Computed values

1. tetragonal RbLiGa2S4 [I-4]: PET-OMAD-S (machine-learned potential) shear modulus (Hill average) 11.96 GPa, Young's modulus (Hill average) 31.92 GPa, elastic constant C11 63.77 GPa, elastic constant C12 26.57 GPa, elastic constant C13 25.63 GPa, elastic constant C33 30.35 GPa
2. tetragonal silver gallate [I-42d]: PET-OMAD-S (machine-learned potential) (remark: doubtful: the cell is unstable against strain in DFT) shear modulus (Hill average) 17.73 GPa, Young's modulus (Hill average) 50.52 GPa, elastic constant C11 151.1 GPa, elastic constant C12 118.3 GPa, elastic constant C13 103.0 GPa, elastic constant C33 107.0 GPa
3. Ga2TaAsO8 [Cmmm]: SevenNet-l3i5 (machine-learned potential) shear modulus (Hill average) 93.36 GPa, Young's modulus (Hill average) 238.0 GPa, Poisson's ratio (Hill average) 0.275, longitudinal speed of sound in a polycrystal 6.660 km/s, transverse speed of sound in a polycrystal 3.711 km/s, elastic Debye temperature 558.6 K
4. cubic La3YP4 [Pm-3m]: PET-OMAD-S (machine-learned potential) shear modulus (Hill average) 29.57 GPa, Young's modulus (Hill average) 79.76 GPa, highest zone-centre vibration of the computed cell 203.4 cm⁻¹, energy of mixing from LaP and YP in the Fm-3m structure 31.99 meV/atom, Poisson's ratio (Hill average) 0.349, longitudinal speed of sound in a polycrystal 5.020 km/s
5. cubic Sc3BPb [Pm-3m]: PET-OMAD-S (machine-learned potential) shear modulus (Hill average) 68.40 GPa, Young's modulus (Hill average) 159.7 GPa, elastic constant C11 191.8 GPa, elastic constant C12 24.18 GPa, elastic constant C44 59.70 GPa, Poisson's ratio (Hill average) 0.168
6. orthorhombic K2Li2SeS [Imma]: DFT (LDA) shear modulus (Hill average) 18.98 GPa, Young's modulus (Hill average) 47.73 GPa, highest zone-centre vibration of the computed cell 410.9 cm⁻¹, energy of mixing from KLiSe and KLiS in the P4/nmm structure 4.664 meV/atom, Poisson's ratio (Hill average) 0.258, longitudinal speed of sound in a polycrystal 4.681 km/s
7. rhombohedral Sr2CuO2I [R-3m]: PET-OMAD-S (machine-learned potential) shear modulus (Hill average) 17.36 GPa, Young's modulus (Hill average) 46.21 GPa, elastic constant C11 77.20 GPa, elastic constant C12 35.59 GPa, elastic constant C13 27.92 GPa, elastic constant C33 73.98 GPa
8. Bi4TeSe5 [Cm]: rVV10 shear modulus (Hill average) 20.63 GPa, Young's modulus (Hill average) 52.06 GPa, highest zone-centre vibration of the computed cell 162.7 cm⁻¹, energy of mixing from Bi2Te3 and Bi2Se3 in the R-3m structure -1.587 meV/atom, Poisson's ratio (Hill average) 0.262
9. rhombohedral Li2HfWO6 [R-3]: PET-OMAD-S (machine-learned potential) shear modulus (Hill average) 85.07 GPa, Young's modulus (Hill average) 211.4 GPa, elastic constant C11 247.8 GPa, elastic constant C12 52.42 GPa, elastic constant C13 98.21 GPa, elastic constant C33 242.6 GPa
10. trigonal LuSc5N6 [P-3m1]: PET-MAD-S 1.6 (machine-learned potential) shear modulus (Hill average) 166.2 GPa, Young's modulus (Hill average) 388.0 GPa, elastic constant C11 415.2 GPa, elastic constant C12 84.74 GPa, elastic constant C13 81.77 GPa, elastic constant C33 422.2 GPa
11. Ti5Ta [P-1]: SevenNet-l3i5 (machine-learned potential) shear modulus (Hill average) 10.78 GPa, Young's modulus (Hill average) 31.33 GPa, Poisson's ratio (Hill average) 0.453, longitudinal speed of sound in a polycrystal 4.343 km/s, transverse speed of sound in a polycrystal 1.270 km/s, elastic Debye temperature 166.3 K
12. tetragonal Zn2Sc2Zr [I4/mmm]: SevenNet-l3i5 (machine-learned potential) shear modulus (Hill average) 20.85 GPa, Young's modulus (Hill average) 56.71 GPa, elastic constant C11 90.47 GPa, elastic constant C12 50.59 GPa, elastic constant C13 60.93 GPa, elastic constant C33 82.80 GPa
13. Ti6PdIn [Pm-3]: DFT (r2SCAN) shear modulus (Hill average) 56.29 GPa, Young's modulus (Hill average) 147.4 GPa, elastic constant C11 221.6 GPa, elastic constant C12 82.62 GPa, elastic constant C44 48.88 GPa, Poisson's ratio (Hill average) 0.309
14. tetragonal ordered AgCl0.75Br0.25 [I-42m]: MACE-MPA-0 (machine-learned potential) shear modulus (Hill average) 3.07 GPa, Young's modulus (Hill average) 8.90 GPa, elastic constant C11 31.99 GPa, elastic constant C12 29.92 GPa, elastic constant C13 30.11 GPa, elastic constant C33 32.45 GPa
15. monoclinic K6F4BrCl [C2/m]: DFT-PBEsol shear modulus (Hill average) 11.04 GPa, Young's modulus (Hill average) 28.46 GPa, highest zone-centre vibration of the computed cell 234.9 cm⁻¹, energy of mixing from K3F2Br and K3F2Cl in the Immm structure 1.707 meV/atom, Poisson's ratio (Hill average) 0.289, longitudinal speed of sound in a polycrystal 3.909 km/s
16. rhombohedral LiMgSeI [R3m]: PET-OMat-S (machine-learned potential) shear modulus (Hill average) 9.75 GPa, Young's modulus (Hill average) 26.18 GPa, elastic constant C11 47.39 GPa, elastic constant C12 23.37 GPa, elastic constant C13 16.49 GPa, elastic constant C33 43.19 GPa